DFT results

1. TiSi(210) surface step from NH<sub>3</sub>* + Br* to NH<sub>2</sub>* + HBr* (reaction on the Si-terminated slab, bulk cell b < c < a): harmonic transition-state theory on optB88-vdW//rev-vdW-DF2 (remark: the same calculation in rev-vdW-DF2 missed its lab check on barriers) lg(k<sub>f</sub>/s⁻¹) at 200 °C, site-normalised, unit coverages -6.3, lg(k<sub>f</sub>/s⁻¹) at 300 °C, site-normalised, unit coverages -3.1, lg(k<sub>f</sub>/s⁻¹) at 400 °C, site-normalised, unit coverages -0.9, lg(k<sub>rev</sub>/s⁻¹) at 300 °C, site-normalised, unit coverages 10.0
2. p(2×2)-O/Ir(111) (0.25 ML, fcc hollow), Cl atom (bonded to Al, and to Ir of the surface) of intact adsorbed AlCl3, coverage = 0.98/nm2: RPBE ΔSCF on r2SCAN+rVV10 geometries (remark: not checked against measurements) chemical shift of the chlorine 2p3/2 binding energy relative to chlorine bonded to aluminum in AlCl<sub>3</sub> vapour, corrected by adding the work function of the adsorbate-free surface -2.30 eV
3. isolated neutral Na–Nb atom pair, lowest-energy electronic solution found, vs. two non-interacting atoms: scalar-relativistic LDA (remark: not checked against measurements) pair interaction energy at an interatomic distance of 1.1 Å 54.77 eV, pair interaction energy at an interatomic distance of 1.2 Å 36.52 eV, pair interaction energy at an interatomic distance of 1.3 Å 23.93 eV, pair interaction energy at an interatomic distance of 1.4 Å 15.65 eV, pair interaction energy at an interatomic distance of 1.5 Å 10.27 eV, pair interaction energy at an interatomic distance of 1.6 Å 6.790 eV
4. alpha-gallium oxide, sodium atom occupying a gallium lattice site: HSE06 (remark: the host's gap may be too narrow) transition level (+4/+2) above E<sub>v</sub> 0.41 eV, transition level (+4/+2) below E<sub>c</sub> 4.23 eV
5. amorphous In-Ga-Zn-O (In:Ga:Zn = 2:1:1), O atom (neighbours Ga at 1.87 Å (which has 4 O), Ga at 1.88 Å (4 O), In at 2.12 Å (4 O); 2.82 Å from the defect) at an O vacancy (charge +1; the missing O was bonded to 1 In, 1 Ga and 1 Zn; nearest metals Ga at 1.7 Å, In at 1.9 Å, Zn at 2.0 Å, Ga at 3.2 Å and Zn at 3.5 Å): r2SCAN (remark: a learned potential made the glass; this form is never the stable one in HSE06) s-channel spin population in the atom's projector augmented-wave sphere 0.006 electrons, p-orbital spin population in the atom's PAW sphere 0.046 electrons
6. oxygen interstitial in a-InGaZnO<sub>4</sub>, relative to (1/2)O<sub>2</sub> with E<sub>F</sub> at the CB minimum, site whose relaxed q = 0 state is a peroxy group, bonds in Å: first O to Ga 1.88 and Zn 2.07, second O to Zn 2.00 and 2.22: DD-PBE0 (remark: a learned potential made the glass; not checked against measurements, and a related check on crystals missed; a single hole may be bound too weakly; one site in one model) energy required to form the defect in charge state -1 0.15 eV
7. clean (111) surface of copper, C atom (bonded to 3 H and C; one of 2 alike) of intact adsorbed iPrOH, coverage = 1.14/nm2: r2SCAN ΔSCF on r2SCAN+rVV10 geometries (remark: not checked against measurements; the hole is probably overscreened in this small cell) core-level C 1s binding-energy shift (relative to C bonded to 3 H and C in gaseous iPrOH, after adding the adsorbate-free surface's work function) -0.83 eV, final-state (screening) part of the C 1s shift (relative to C bonded to 3 H and C in gaseous iPrOH, after adding the adsorbate-free surface's work function) -1.96 eV
8. the reaction cyclo[C(CHCH2)CHCHCHCH]* + O* → cyclo[C(CHCH)CHCHCHCH]* + OH* on Ru(10-11): r2SCAN+rVV10//rev-vdW-DF2 (remark: not checked against measurements) reaction energy for separately adsorbed reactants and products 0.24 eV
9. amorphous-phase In<sub>2</sub>O<sub>3</sub>, O atom (bonded to 4 In at 2.09 to 2.18 Å), sample 4, generated by quenching, no defect introduced: LAK on r2SCAN geometries (remark: such values missed their lab check; a learned potential made the glass) ¹⁷O C_Q -2.09 MHz
10. amorphous In-Zn-O with In:Zn = 5:1, O atom (bonded to 4 In at 2.06 to 2.24 Å), sample 2, generated by quenching, no defect introduced: r2SCAN (remark: such values missed their lab check; a learned potential made the glass) ¹⁷O C_Q 2.17 MHz, quadrupolar asymmetry parameter η<sub>Q</sub> 0.46
11. amorphous In-Ga-Zn-O (In:Ga:Zn = 4:2:3), random atom, undefected: LAK ΔSCF on r2SCAN geometries (remark: not checked against measurements; a learned potential made the glass) mean O 1s core-level binding-energy shift over 48 sites (relative to the O mean in the defect-free film) -0.06 eV, O 1s core-level binding energy shift relative to the O average in the defect-free film (minimum over 48 sites) -0.74 eV, O 1s core-level shift (CLS) from the mean O 1s BE of the defect-free film, maximum across 48 sites 0.70 eV, dispersion (1 s.d.) of oxygen 1s core-level shifts among 48 sites 0.36 eV, mean core-level binding-energy shift ΔE<sub>B</sub> of O 1s (4 sites bonded to 2 In and 1 Ga, zero at the O average of the defect-free film) 0.02 eV, ΔE<sub>B</sub>(O 1s) relative to the O average in the defect-free film (mean of the 3 sites coordinated to 2 In, 1 Ga and 1 Zn) -0.24 eV
12. amorphous In-Ga-Zn-O (In:Ga:Zn = 1:3:6), O atom (bonded to 1 Ga and 2 Zn; to 2 Ga and 2 Zn without the defect; 3.11 Å from the defect) at interstitial H (charge -1; as a hydroxyl; nearest metals Ga at 2.4 Å, Zn at 2.5 Å, Zn at 2.6 Å, Zn at 2.7 Å and Ga at 2.9 Å): LAK on r2SCAN geometries (remark: such values missed their lab check; a learned potential made the glass; metals trap two of the electrons, and in HSE06 such forms are almost never as stable as charge +1; includes a lasting rearrangement of the glass) ¹⁷O C_Q 5.21 MHz
13. SrF<sub>2</sub>(111) surface, reaction SrH* + F* + SiH4(g) → SrH2* + SiH3F(g) at a top Sr atom (originally bonded to 7 F), cell area 1.29 nm²: HSE06-D3(BJ)//r2SCAN+rVV10 (remark: not checked against measurements) reaction energy of the ligand's uptake 1.32 eV
14. H-terminated Si(100)-(2×1) (one H per dimer atom), C atom (in C4F5; bonded to 2 F and C; 2.6 Å above the adsorbate-free surface's top heavy atom) of reacted hexafluorobutadiene (split into C4F5 (on Si) and F (on Si)), coverage = 0.85/nm2: r2SCAN ΔSCF on r2SCAN+rVV10 geometries (remark: not checked against measurements; other products may be lower) initial-state C 1s binding energy shift with respect to C bound to 2 F and another C in gaseous C<sub>4</sub>F<sub>6</sub> -0.24 eV
15. monoclinic hafnium oxide, arsenic atom occupying an oxygen lattice site, oxygen site having 4 hafnium neighbours, mean distance 2.20 Å, excess of spin-up over spin-down worth 0 μB at charge +3 and 1 μB at charge +2, charge +2 relaxed to a metastable form: HISS (remark: it has rearranged away from the named sites; one charge is never the lowest (negative U); the host also self-traps holes; such barriers missed their lab check, and real ones can be far lower) classical hole capture barrier at charge +2 from the configuration coordinate diagram 1.05 eV, Marcus hole-capture barrier, q = +2 0.86 eV
16. initially clean wurtzite ZnO(10-10) surface after adsorption of 6.0 HBr molecules per nm², cell area 1.34 nm²: r2SCAN+rVV10 (remark: a rebuilt layer, which a real surface needn't reach) mean Bader charge per added hydrogen atom bonded to 1 O 0.60 e, average H-O distance for added H with 1 bonded O neighbors 0.982 Å
17. β-Si<sub>3</sub>N<sub>4</sub>(0001) terminated with 6.0 NH<sub>2</sub> and 6.0 NH groups per nm², reaction N-H* + N-SiH2Cl* → (N)2SiH2* + HCl (later ligand exchange; following N-H* + SiH2Cl2 → N-SiH2Cl* + HCl; the grafted Si is bonded to one NH of the surface), surface supercell of 1.50 nm²: rev-vdW-DF2//r2SCAN+rVV10 (remark: r2SCAN+rVV10 missed its lab check on barriers; may be largely strain) forward activation energy 1.66 eV
18. a-SiO<sub>2</sub> with a surface OH coverage of 4.1 per nm², reaction O-[C3H9Si]* + Hf(OiPr)4 → O-Hf(OiPr)3* + [C3H9Si]OiPr (Hf(OiPr)4 = tetraisopropoxohafnium) at a full inhibitor layer of (dimethylamino)trimethylsilane (bound by SiMe3(NMe2) + H* → SiC3H9* + C2H7N; 2.8 per nm²), less one molecule per cell,, supercell area of 1.45 nm²: r2SCAN+rVV10 (remark: not checked against measurements; one patch of a glass that a learned potential made; the slab has a lower form) reaction energy from the separated reactants to the adsorbed products -0.91 eV, ΔE, separated reactants → separated products -0.70 eV
19. SrIrIn<sub>2</sub> in #63, r2SCAN cell and atomic positions, with b > c > a: PBEsol + Boltzmann transport with a constant mean free path (remark: the same calculation in r2SCAN missed its lab check; the mean Hall coefficient's sign depends on the scattering that is assumed; so anisotropic that a polycrystal's value can lie far from the mean) ordinary R<sub>H</sub> at 295 K (H ∥ a, low-field limit, negative if electron-like) -4.84 ×10⁻¹⁰ m³/C, ordinary Hall coefficient for B ∥ b and ω<sub>cτ</sub> ≪ 1 at 295 K (R<sub>H</sub> < 0 for electrons) 0.840 ×10⁻¹⁰ m³/C, low-field ordinary Hall coeff. (295 K, B ∥ c, n-type negative) 1.74 ×10⁻¹⁰ m³/C, orientationally averaged weak-field ordinary Hall coefficient at 295 K -0.752 ×10⁻¹⁰ m³/C
20. gaseous ReO(NH2), name: amidooxorhenium: binary-encounter-Bethe (BEB) theory on Hartree-Fock orbitals with an ωB97M-V threshold (remark: not checked against measurements; Hartree-Fock's electronic state may differ from DFT's) total electron ionization (EI) cross-section maximum 8.91 Å², incident electron energy at maximum ionization cross section 79 eV
21. the gas-phase abstraction SiH(N(CH3)2)3 + OH → Si(N(CH3)2)3 + H2O: transition-state theory with Eckart tunneling on ωB97M-V//ωB97X-D3(BJ) (remark: overstated, as the saddle lies below the reactants) log₁₀[k<sub>∞</sub>(100 °C)/(cm³ molec⁻¹ s⁻¹)] -11.4, log₁₀[k<sub>∞</sub>(200 °C)/(cm³ molec⁻¹ s⁻¹)] -11.7, log₁₀[k<sub>∞</sub>(300 °C)/(cm³ molec⁻¹ s⁻¹)] -11.8, log₁₀[k<sub>∞</sub>(400 °C)/(cm³ molec⁻¹ s⁻¹)] -11.9
22. gaseous MoCl6, name: molybdenum hexachloride: binary-encounter-Bethe (BEB) theory on Hartree-Fock orbitals with an ωB97M-V threshold (remark: not checked against measurements; Hartree-Fock's electronic state may differ from DFT's) total electron ionization cross section at 100 eV 21.0 Å², total electron ionization cross section at 200 eV 16.5 Å², total electron ionization cross section at 500 eV 9.57 Å², total electron ionization cross section at 1000 eV 5.77 Å²
23. Mo substituting for one Ta atom at a depth of 3.3 Å in Si-terminated TaSi<sub>2</sub>(10-12): BEEF-vdW on rescaled rev-vdW-DF2 geometries (remark: the same calculation in rev-vdW-DF2 missed its lab check on pure metals) substitution energy of Mo for Ta relative to bulk Mo and bulk Ta 0.11 eV, seg. energy (ref. like site at depth 4.2 Å, negative favors this site) -0.04 eV
24. cubic boron arsenide, oxygen atom occupying an arsenic lattice site, 1×10²⁰ cm⁻³ defects in the +1 charge state, O displaced from the lattice site on relaxation, without phonon–carrier scattering: HSE06 (partly with r2SCAN force constants) + T-matrix and Boltzmann transport (remark: the same calculation in r2SCAN missed its lab check on dopants that give free carriers; from a small supercell, whose images affect the defect strongly) average defect scattering rate of 1.5 THz phonons from mass contrast alone 0.12 ns⁻¹, average defect scattering rate of 2 THz phonons from mass contrast alone 0.38 ns⁻¹, average defect scattering rate of 3 THz phonons from mass contrast alone 1.8 ns⁻¹, average defect scattering rate of 4 THz phonons from mass contrast alone 6.1 ns⁻¹, average defect scattering rate of 6 THz phonons from mass contrast alone 35 ns⁻¹, average defect scattering rate of 8 THz phonons from mass contrast alone 64 ns⁻¹
25. thermal ALD of Mo on Mo(110) from Mo(C6H6)(CO)3, then HCOOH, doses: 10 Pa for 2 s then 100 Pa for 10 s, with 5 s purges: a mean-field microkinetic model on optB88-vdW//rev-vdW-DF2 (worse than guessing on published processes) (remark: this model missed its lab check; the model has no sink for the precursor's carbon, so any that stays limits growth; saturation is unsure, as dense layers rebuild the surface; self-limited growth, with solid C favoured) net growth per cycle (GPC) of Mo at 200 °C 1.2 atoms/nm²
26. (-111)-oriented monoclinic ZrO<sub>2</sub> after surface hydroxylation (4.5 × 10¹⁴ OH/cm² in bridging sites), C atom (bonded to 3 H and N; one of 4 alike) of intact adsorbed SiMe2(NMe2)2, coverage = 0.75/nm2: r2SCAN ΔSCF on r2SCAN+rVV10 geometries (remark: its lab check passed, but had no case like this; a bond of the surface opens) BE(C 1s) relative to E<sub>vac</sub> of the surface prior to adsorption (single-line experimental calibration) 290.43 eV
27. a-Ta<sub>2</sub>O<sub>5</sub> with a surface OH coverage of 4.7 per nm², reaction O-H* + MoO2Br2 → O-MoOBr2(OH)*, supercell area of 1.27 nm²: rev-vdW-DF2//r2SCAN+rVV10 (remark: r2SCAN+rVV10 missed its lab check on barriers; a higher saddle may lie on the way; includes a surface proton's move; one patch of a glass that a learned potential made; other bonds change too; the slab has a lower form) activation barrier from the adsorbed state 0.16 eV
28. amorphous In-Ga-Zn-O (In:Ga:Zn = 5:1:6), O atom (bonded to 4 In; to 3 In without the defect; 2.58 Å from the defect) at an O vacancy holding one H (charge -1; as H on metal; the missing O was bonded to 2 In and 2 Zn; nearest metals Zn at 1.9 Å, In at 2.1 Å, In at 2.1 Å, Zn at 2.5 Å and In at 3.2 Å): LAK on r2SCAN geometries (remark: such values missed their lab check; a learned potential made the glass; it may ionize in a larger cell; metals trap two of the electrons, and in HSE06 such forms are almost never as stable as charge +1) ¹⁷O C_Q 2.80 MHz
29. intermediate of the gas-phase ligand exchange TiF4 + Al(N(CH3)2)3 → Ti(N(CH3)2)F3 + Al(N(CH3)2)2F, singlet, with both the reactant and the product bonds: ωB97M-V//ωB97X-D3(BJ) (remark: not checked against measurements) enthalpy relative to the separated reactants at 298 K -176.3 kJ/mol
30. Hf3Si2 in P4/mbm: RPBE//rev-vdW-DF2 ΔH<sub>f</sub> -0.77 eV per atom
31. ScNi<sub>2</sub> in #227, r2SCAN-optimized geometry: LAK + Boltzmann transport with a constant mean free path (remark: the same calculation in r2SCAN missed its lab check) ordinary low-field Hall coefficient R<sub>H</sub> at 295 K (negative for electrons) 0.824 ×10⁻¹⁰ m³/C
32. clean Ge(100)-p(2×2) surface with asymmetric dimers, adsorbed product of the step SiMe3(NMe2) → SiMe3* + NMe2*, coverage = 0.78/nm2: r2SCAN on r2SCAN+rVV10 geometries (remark: the product may have lower forms) adsorbate-induced vacuum level shift relative to the adsorbate-free surface -0.53 eV